[DFT (r2SCAN)] Pt5Si2 in I4/m: E_f = -0.69 eV/atom
[r²SCAN+U] Fe2Mo2O9 in Cmc2_1: E_f = -1.75 eV/atom